| formula | symmetry | case | theory | remark | result |
|---|---|---|---|---|---|
| Mn5CuGe2 | Amm2, orthorhombic | uniaxial [010] strain of -1% | HSE06 | - | average DOS within approximately ±0.2 eV of the Fermi level 0.386 states/eV per atom; near-EF spin polarization -45.91 %; maximum local spin moment 4.084 μ_B |
| RuPtP | F-43m | - | HSE03 | - | average DOS within approximately ±0.2 eV of the Fermi level 0.275 states/eV per atom; mean Fermi velocity ⟨vF⟩ 10.38 10⁵ m/s |
| CsNbCl3 | P6_3/mmc, hexagonal | - | PBEsol | doubtful: the k-mesh, or the interpolation on it, may be too coarse | average DOS within approximately ±0.2 eV of the Fermi level 0.093 states/eV per atom |
| WAu4 | I4/mmm, tetragonal | - | PBEsol | doubtful | average DOS within approximately ±0.2 eV of the Fermi level 0.493 states/eV per atom |
| NbAg5 | P4/mmm | - | WC | - | average DOS within approximately ±0.2 eV of the Fermi level 0.574 states/eV per atom |
| Sn2LaPt | Cmcm, orthorhombic | - | r2SCAN | - | average DOS within approximately ±0.2 eV of the Fermi level 0.372 states/eV per atom |
| YFeIn | C2/m, monoclinic | at 4 gigapascals | HSE06 | doubtful: it relaxed to a cell whose proportions differ from the given one's by over 8% | average DOS within approximately ±0.2 eV of the Fermi level 0.408 states/eV per atom; near-EF spin polarization 3.18 %; maximum local spin moment 2.873 μ_B |
| Ba4Pd2Au | R-3m | on the lattice of Ca4Pd2Au | PBEsol | - | average DOS within approximately ±0.2 eV of the Fermi level 0.347 states/eV per atom |